Calculated properties

- InGa$_{3}$Se$_{4}$ in Cm, +2.25% [100] uniaxial strain: PBE+D3(BJ) mean electron mass 0.11 electron masses
- chalcopyrite AgGaS$_{2}$: DFT-PBE mean electron mass 0.14 electron masses
- ZnGaAlO$_{4}$ in Imma, (001) plane strained biaxially by +1.2%: PBE+D3(BJ) mean electron mass 0.29 electron masses
- HfZrS$_{4}$, 2D sheet, ε$_{xx}$ = +2.4%, other strain components zero, x ∥ shortest lattice vector: DFT-PBEsol mean electron mass 0.41 electron masses
- YSc$_{2}$In$_{2}$N$_{5}$ in R3m, (0001) plane strained biaxially by +3%: DFT-PBEsol mean electron mass 0.61 electron masses
- ScInN$_{2}$ in R$\bar{3}$m, under uniaxial strain of +3% in the [0001] direction, other dimensions fixed: DFT-PBEsol (remark: doubtful) mean electron mass 0.61 electron masses
- YAlN2 in I41/amd: DFT (LDA) mean electron mass 0.32 electron masses
- GaAl$_{2}$BN$_{4}$ in Pmm2, at a pressure of 8 GPa: optB88-vdW mean electron mass 0.33 electron masses
- ZrSi$_{2}$O$_{6}$ in C222, cell parameters taken from GeSi$_{2}$O$_{6}$: DFT-PBE mean electron mass 0.77 electron masses
- CuAlGeSe$_{4}$ in I$\bar{4}$, (100) plane strained biaxially by -1%: vdW-DF-C09 (remark: doubtful) mean electron mass 0.52 electron masses
- Ba$_{2}$InPO$_{6}$ in P4/mmm: DFT-r2SCAN mean electron mass 0.26 electron masses
- AuBiCl$_{4}$ in C2/m: RPBE mean electron mass 0.76 electron masses
- Na$_{3}$VO$_{4}$ in I$\bar{4}$2m, cell parameters taken from Ag$_{3}$VO$_{4}$: DFT-PBEsol mean electron mass 2.31 electron masses
- Al6Sb5As in Pm: DFT-r2SCAN mean electron mass 0.19 electron masses
- HfSi7C8 in P3m1: GFN1-xTB (tight binding) (remark: doubtful) mean electron mass 3.51 electron masses
- CuAlBr$_{4}$ in Cmmm: DFT (LDA) (remark: doubtful: the gap is so narrow that the bands may be inverted) mean electron mass 0.28 electron masses
- B$_{2}$Nb$_{2}$SO$_{7}$ in Cm, (010) plane strained biaxially by -2%: DFT-PBEsol mean electron mass 2.74 electron masses
- rutile NiF$_{2}$: DFT-PBE mean electron mass 2.14 electron masses
- Cu$_{2}$AlGaO$_{4}$ in P$\bar{3}$m1: DFT (LDA) mean electron mass 0.54 electron masses
- MgCdSn2O6 in R3, +0.5% biaxial strain in the (0001) plane: DFT-PBEsol mean electron mass 0.22 electron masses
- β-quartz SiO$_{2}$, (0001) plane strained biaxially by +3%: DFT-PBEsol mean electron mass 0.52 electron masses [lab value: SiO2 (amorphous): electron mass = 0.5 m_e (film, tunnelling effective mass, thermally grown thin oxide, Fowler-Nordheim tunnelling)]
- BaCaMg$_{4}$P$_{4}$ in P2/m, (100) plane strained biaxially by +1%: PBE+D3 mean electron mass 0.34 electron masses
- ScGe$_{2}$SbS$_{5}$ in P3m1: DFT (LDA) (remark: doubtful) mean electron mass 0.73 electron masses
- AgGaSeTe in Cc: DFT-PBEsol (remark: doubtful: the gap is so narrow that the bands may be inverted) mean electron mass 0.04 electron masses